{"compound": "SiO2 on the polar planes of SiC (4H polytype)", "system": "Si atom (bonded to 4 C at 1.89 Å; 3.6 Å from the defect's centre; 5.7 Å into the 4H-SiC from the interface at the Si face (0001) of 4H-SiC) at interstitial H (charge -1; 2.5 Å into the 4H-SiC from the interface at the Si face (0001) of 4H-SiC) in a stack", "method": "r2SCAN ΔSCF on HSE06 geometries", "remark": "atoms' shifts narrowly missed their lab check; one small model of the interface; the frozen core made Si's shifts 12% too large in test molecules", "EB(Si 2p) − ⟨EB⟩(Si 2p inside defect-free 4H-SiC) [eV]": -0.36}
{"compound": "amorphous Si3N4 with 4.3 NH2 and 4.3 NH per nm²", "system": "reaction Mo(CO)6 → Mo(CO)5* + CO at a full inhibitor layer of acetylacetone (enol) (bound by Hacac + NH2* → C5H7O2* + NH3; 3.4 per nm²), 1.16 nm² cell, gas at 10 Pa", "method": "transition-state theory on rev-vdW-DF2//r2SCAN+rVV10", "remark": "not checked against measurements; from a constrained structure, not a true saddle; its edge-sharing tetrahedra may be unusually reactive; one patch of a glass that a learned potential made; the slab has a lower form; with estimated vibrations", "log10 of the first-order rate constant for reaction of the adsorbed species, in s⁻¹, at 250 °C": -47.2}
{"compound": "α-cristobalite SiO2(101) surface with a single-silanol density of 4.9 nm⁻²", "system": "reaction O-H* + VOCl3 → O-VOCl2* + HCl (first ligand exchange), periodic surface cell, 1.63 nm²", "method": "HSE06-D3(BJ)//r2SCAN+rVV10", "remark": "r2SCAN+rVV10 missed its lab check on barriers", "activation barrier from the adsorbed state [eV]": 0.53, "TS energy vs. separated reactants [eV]": -0.03, "Eb,rev referenced to the adsorbed products [eV]": 0.63, "energetic span of the reaction path, desorption included (largest rise from any state to a later one) [eV]": 0.53}
{"compound": "substitutional S at a top-layer Si site of the Si-terminated tetragonal MoSi2(112) surface", "system": "sulfur relaxes away from the ideal site", "method": "RPBE on rescaled rev-vdW-DF2 geometries", "remark": "the same calculation in rev-vdW-DF2 missed its lab check on pure metals", "energy to replace one silicon atom with sulfur, using gaseous H2S minus H2 as the source and solid silicon as the sink [eV]": -0.23, "energy of segregation from the corresponding site 4.4 Å deep to this site (negative if favorable) [eV]": -1.66}
{"compound": "tantalum(V) nitride (Ta3N5)", "space_group": "Cmcm", "system": "Ta-site Sb, Wyckoff position 8f, coordinated by 6 N at 2.09 Å on average, all Δμ = 0", "method": "rev-vdW-DF2 with HSE06 band edges", "remark": "not checked against measurements", "ΔHf (EF = E_VBM + Eg/2) [eV]": 5.24, "most stable charge state with the Fermi level at midgap [e]": 0.00}
{"compound": "antiparallel two-layer stack with HfSe2 below, PtSe2 above and atomic planes ordered AbC BaC from the bottom up", "system": "registry given bottom first, anions in caps, strained to a shared lattice constant a", "method": "optB86b-vdW", "remark": "not checked against measurements; sensitive to the choice of valence shells", "ΔE vs. AbC AcB stacking [meV per unit cell]": 16.27, "interlayer spacing d (between the facing atomic planes) [Å]": 3.066}
{"compound": "gas-phase EI fragmentation HfF4(C2H4) + e⁻ → [HfF3(C2H4)]⁺ + F + 2e⁻", "method": "PBE0-D3(BJ)//ωB97X-D3(BJ)", "remark": "not checked against measurements", "thermochemical threshold Eth(0 K) [eV]": 13.05}
{"compound": "the gas-phase dissociative electron attachment e⁻ + CrF3 → CrF2⁻ + F", "method": "CCSD(T)//ωB97X-D3(BJ)", "remark": "not checked against measurements", "thermochemical threshold Eth(0 K) [eV]": 3.12}
{"compound": "amorphous oxide with a metal composition of In:Ga:Zn = 3:1:1", "system": "O atom (bonded to 3 In and 1 Zn; 3.19 Å from the defect) at interstitial H (charge +1; as a hydroxyl; nearest metals In at 2.4 Å, In at 2.8 Å, Zn at 2.8 Å, In at 2.8 Å and In at 2.9 Å)", "method": "LAK on r2SCAN geometries", "remark": "such values missed their lab check; a learned potential made the glass", "¹⁷O C_Q [MHz]": -1.99}
{"compound": "CH3CNCH3 + O → CH3NCCH2 + OH reaction with all species adsorbed on Ru(10-11)", "method": "harmonic transition-state theory on rev-vdW-DF2", "remark": "this method missed its lab check on barriers", "log10(kf/s⁻¹) at 200 °C, per site at unit coverages": 1.4, "log10(kf/s⁻¹) at 300 °C, per site at unit coverages": 3.4, "log10(kf/s⁻¹) at 400 °C, per site at unit coverages": 4.7, "log10 of the reverse rate coefficient in s⁻¹ per surface site at 300 °C, for unit coverages of the reacting species": 5.9}
{"compound": "first transition state in the aqueous cleavage of the Si-O bond of Si(OSiH3)(CH3)2-OSiH3 (a cluster model of a low-k organosilicate) by water", "system": "3 further explicit waters, in pure water, associative path; at this point: Si-O forms", "method": "ωB97M-V/SMD//B3LYP-D4", "Wiberg bond index (WBI) for the Si-O bond to the departing group": 0.56, "net atomic charge of the silicon centre from intrinsic atomic orbitals [e]": 1.67, "IAO-derived partial atomic charge on the O being displaced [e]": -1.00, "Wiberg bond index of the forming Si–O bond": 0.41}
{"compound": "gas-phase reaction GeMe3(NHEt) → GeMe3(NH2) + C2H4", "method": "CCSD(T)//PBE0-D3(BJ)", "remark": "not checked against measurements", "enthalpy of activation at 298 K (one step) [kJ mol⁻¹]": 268.8}
{"compound": "4H-silicon carbide", "space_group": "P63mc", "system": "B–O complex (B_C–O_i), 4H polytype, charge 0, spin 1/2, on the hexagonal site of C, about Cs symmetry, nucleus: Si with 1 O at 1.85 Å, 3 C at 1.86 to 1.91 Å and 1 B at 2.09 Å, 2.09 Å from the atom with the most spin", "method": "r2SCAN on HSE06 geometries", "remark": "this charge is never the stable one; the isotropic part lacks core polarization", "isotropic ²⁹Si hyperfine parameter A_iso [MHz]": -61.8, "b(²⁹Si) (A∥ = a + 2b) [MHz]": -17.9}
{"compound": "Y-doped wurtzite AlN with Y on 8.33% of cation sites", "system": "(0001) thin film under -3% biaxial strain, one quasirandom Al44Y4N48 supercell, monodomain state", "method": "DFT-LDA", "remark": "not checked against measurements", "e33 [C/m²]": 1.25, "e31 [C/m²]": -0.84, "e15 [C/m²]": -0.64, "e31,f [C/m²]": -1.26}
{"compound": "near-interface Si DB (back bonds to 2 Si + 1 Ge) in nitrided SiO2/strained Si0.75Ge0.25(110) (lattice-matched to Si)", "system": "within Si0.75Ge0.25, 1.0 Å from interface no. 2", "method": "HSE06 hybrid DFT", "remark": "one site in one model; this method failed its lab check on Si and SiC", "effective correlation energy U (negative for negative-U behavior), charge state 0 [eV]": 0.77}
{"compound": "Al(CH3)2ClI adsorbed on the Al/Sc-terminated Al3Sc(111) surface", "method": "RPBE//rev-vdW-DF2", "remark": "the same calculation in rev-vdW-DF2 missed its lab check; some starts fell apart, so it may be short-lived", "ΔE_form, energy zero set by solid Al and CH4, HCl, HI and H2 gases [eV]": -1.51}
{"compound": "amorphous InGaZnO4 quenched at 270 K/ps", "system": "Zn atom (bonded to 4 O; 3.87 Å from the defect) at an O vacancy holding one H (charge -1; as H on metal; the missing O was bonded to 1 In, 1 Ga and 2 Zn; nearest metals Zn at 1.8 Å, In at 2.0 Å, Ga at 2.2 Å, Zn at 2.3 Å and In at 3.4 Å)", "method": "r2SCAN meta-GGA", "remark": "such values missed their lab check; a learned potential made the glass; it may ionize in a larger cell; metals trap two of the electrons, and in HSE06 such forms are almost never as stable as charge +1; includes a lasting rearrangement of the glass", "electric quadrupole interaction constant C_Q(⁶⁷Zn) [MHz]": 18.4, "electric-field-gradient (EFG) asymmetry η": 0.04}
{"compound": "tantalum disilicide (TaSi2)", "space_group": "P6422", "system": "(10-11)-oriented surface, outer planes as cut: Si/Si/Si/TaSi at depths of 0.0/0.1/0.7/1.2 Å", "method": "optB88-vdW//rev-vdW-DF2", "remark": "not checked against measurements", "surface formation energy (at mid-range chemical potentials) [J/m²]": 1.99}
{"compound": "am-HfO2 with a surface OH concentration of 6.7 per nm²", "system": "surface O atom (bonded to 2 H and Hf; donating an H bond to Cl, donating an H bond to O; 1.2 Å below the adsorbate-free surface's top heavy atom) beside intact adsorbed AlCl3, θ = 0.84 nm⁻²", "method": "r2SCAN ΔSCF on r2SCAN+rVV10 geometries", "remark": "its lab check passed, but had no case like this; one small patch, and a learned potential made the glass; a bond of the surface opens", "O 1s binding energy (referenced to the vacuum level of the adsorbate-free surface, calibrated to one measured line) [eV]": 537.68, "O 1s CLS relative to the substrate component [eV]": 3.33, "initial-state part of BE(O 1s) − BE(substrate O 1s) [eV]": 1.79, "O 1s core-level shift from the substrate line (final-state part only) [eV]": 1.54}
{"compound": "TaN", "space_group": "P-6m2", "system": "neutral N vacancy", "method": "RPBE on r2SCAN geometries", "remark": "not checked against measurements; may not be converged with the cell's size", "E_f (N2 reference) [eV]": 4.18}
{"compound": "AlN(10-10), with one NH2 on each top Al and one H on each top N", "system": "band of the symmetric N-H stretch of weakly hydrogen-bonded NH2 bonded to Al (3 modes per cell) at the reacting site after the step N-H* + HfCl4 → N-HfCl3* + HCl, 0.9 nm² cell", "method": "r2SCAN+rVV10", "remark": "the product may have lower forms", "average length of the stretching bonds [Å]": 1.014, "hydrogen-bond length from H to Cl or N [Å]": 2.52}
{"compound": "one N2 molecule on free-standing graphene with a ten-atom hole (two fused rings) whose 8 rim atoms each carry one H", "method": "r2SCAN+rVV10", "ΔZPVE at the translocation transition state (free gas as reference) [eV]": 0.025}
{"compound": "silicon (111) surface, fully hydrogen-terminated with one H per top Si atom, after adsorbing 3.5 H per nm²", "system": "removal of one surface atom as SiH2(g), 1.15 nm^2 surface supercell", "method": "r2SCAN+rVV10", "remark": "not checked against measurements; a rebuilt layer, which a real surface needn't reach; an upper bound", "E_removal (easiest site found, any ligands from the surface) [eV]": 4.47}
{"compound": "antipolar o-HfO2 (Pbca) with 3.12% Ca cation substitution compensated by 1.56% vacancies on the O sublattice", "system": "lattice-matched to the polar phase's (001) plane under +1% biaxial strain, own minimum-energy orientation, cation disorder from a single Hf31CaO63 SQS", "method": "r2SCAN+rVV10", "remark": "not checked against measurements", "energy relative to the polar orthorhombic Pca2_1 film [meV per formula unit]": -22.1}